Computed values

Within LDA, HfWCSi (No. 160) is found to have a density of states within about 0.2 eV of the Fermi level of 0.428 states/eV per atom and a mean Fermi velocity of 3.913 10⁵ m/s.

Within HSE06+D3(BJ), Ta$_2$Se (No. 129) is found to have a density of states within about 0.2 eV of the Fermi level of 0.356 states/eV per atom.

Sc$_2$SbS (No. 166) was studied in HSE06, where its density of states within about 0.2 eV of the Fermi level equals 0.368 states/eV per atom and its mean Fermi velocity equals 5.854 10⁵ m/s.

Within LDA, Ti$_5$WMn$_4$ (No. 123) (pressure: 16 GPa) is found to have a density of states within about 0.2 eV of the Fermi level of 1.030 states/eV per atom.

Within rMS-RPBEl, CaNbS$_3$ (No. 221) (in the unit cell of SrNbS$_3$) is found to have a density of states within about 0.2 eV of the Fermi level of 0.288 states/eV per atom.

ScMn$_2$Al$_4$ (No. 139) was studied in PBEsol, where its density of states within about 0.2 eV of the Fermi level equals 0.532 states/eV per atom, its spin polarisation near the Fermi level equals -2.88 %, its shear modulus (Hill average) equals 76.21 GPa, its Young's modulus (Hill average) equals 187.7 GPa, its elastic constant C11 equals 198.9 GPa and its elastic constant C12 equals 110.3 GPa.

Nb$_2$SiC (No. 194) was studied in r2SCAN, where its density of states within about 0.2 eV of the Fermi level equals 0.325 states/eV per atom.

Within optPBE-vdW, In$_2$Ga$_2$NSb$_3$ (No. 166) (remark: doubtful) is found to have a density of states within about 0.2 eV of the Fermi level of 0.467 states/eV per atom.

Within HSE06, TaPt$_6$Sn (No. 123) (-4.5% (001) biaxial strain, out-of-plane dimension fixed) is found to have a density of states within about 0.2 eV of the Fermi level of 0.396 states/eV per atom.

Within PBEsol, CoCu3Ni4 (P4/mmm) is found to have a density of states within about 0.2 eV of the Fermi level of 1.045 states/eV per atom, a spin polarisation near the Fermi level of -35.55 % and a largest spin moment on one atom of 1.643 μB.

Within LDA, Ru$_2$Al$_3$ (No. 139) is found to have a density of states within about 0.2 eV of the Fermi level of 0.267 states/eV per atom.

NiCuAl$_2$ (No. 67) (in the unit cell of IrCuAl$_2$) was studied in r²SCAN+rVV10, where its density of states within about 0.2 eV of the Fermi level equals 0.352 states/eV per atom.